First-principles data

Compound  Functional  Remark  Migration barrier of the pair of substitutional Mo and a vacancy on W sites (along [1-10]) [eV]  Migration barrier of the pair of substitutional Mo and a vacancy on W sites (along [22-1]) [eV]  Migration barrier of the Mo interstitial or interstitialcy (along [1-10]) [eV]  Migration barrier of the Mo interstitial or interstitialcy (along [22-1]) [eV]
Mo migration along the Σ9 (114)[1-10] symmetric tilt GB of bcc W  RPBE  the same calculation in r2SCAN missed its lab check  1.89  1.89  0.94  1.57